Computed values

We ran PBEsol on cubic perovskite CsCaF3 (space group Pm-3m) (+2% biaxial strain in the (001) plane, other dimensions held) and found that its average nearest-neighbour interatomic distance is 2.453 angstrom, its minimum distance from Ca to its nearest neighbors is 2.243 angstrom and its maximum distance from Ca to its first-shell neighbors is 2.288 angstrom.
When In4PAs3 (space group R3m) (+2.4% uniaxial strain along [11-20], other dimensions held) is calculated with r2SCAN, the average nearest-neighbour interatomic distance is 2.623 angstrom, the minimum distance from P to its nearest neighbors is 2.574 angstrom and the maximum distance from P to its first-shell neighbors is 2.632 angstrom.
We ran PBE on trigonal NbTaHfC3 (space group No. 156) (-3% uniaxial strain along [0001], other dimensions held) and found that its average nearest-neighbour interatomic distance is 2.232 angstrom, its minimum distance from C to its nearest neighbors is 2.211 angstrom and its maximum distance from C to its first-shell neighbors is 2.283 angstrom.
We ran PBE on orthorhombic Mn2MgSe3 (space group No. 63) (+3% biaxial strain in the (001) plane, other dimensions held) and found that its average nearest-neighbour interatomic distance is 2.749 angstrom, its minimum distance from Se to its nearest neighbors is 2.734 angstrom and its maximum distance from Se to its first-shell neighbors is 2.812 angstrom.
When rhombohedral NbTaLi2O6 (space group No. 146) (+1.6% uniaxial strain along [11-20], other dimensions held) is calculated with PBEsol, the average nearest-neighbour interatomic distance is 1.936 angstrom, the minimum distance from Li to its nearest neighbors is 2.056 angstrom and the maximum distance from Li to its first-shell neighbors is 2.310 angstrom.
When Nb3Si (space group I-4) (-2.25% biaxial strain in the (001) plane, other dimensions held) is calculated with PBE, the average nearest-neighbour interatomic distance is 2.564 angstrom, the minimum distance from Si to its nearest neighbors is 2.577 angstrom and the maximum distance from Si to its first-shell neighbors is 3.131 angstrom.
We ran PBEsol on orthorhombic Ni4PdPtFe2 (space group No. 47) (on the lattice of Fe2CoPdNi4) and found that its average nearest-neighbour interatomic distance is 2.436 angstrom and its ⟨d_NN⟩ (Pt site, 12-fold coordination) is 2.570 angstrom.
We ran PBE on YSc3GaN5 (space group R3m) (on the lattice of YSc3InN5) and found that its average nearest-neighbour interatomic distance is 2.302 angstrom and its ⟨d_NN⟩ (Ga site, 6-fold coordination) is 2.259 angstrom.